Simulation summary

crystal	symmetry	method	atomic volume [Å³ per atom]
VCeF$_6$	C2/m	r²SCAN+U	18.1
filled skutterudite Fe$_4$SrSb$_{12}$	-	r²SCAN	23.1
Ru$_3$CdBa$_4$O$_{12}$	C2/m	r²SCAN	14.6
YGaBr	P-3m1	r²SCAN+rVV10	25.7